Calculations on C diffusion along the Σ9 (114)[1-10] symmetric tilt grain boundary in bcc W with RPBE (remark: the same calculation in r2SCAN missed its lab check) yield an energy of C in the substitutional position above its ground-state configuration there of 2.35 eV and an energy of C in the interstitial position above its ground-state configuration there of 0.00 eV.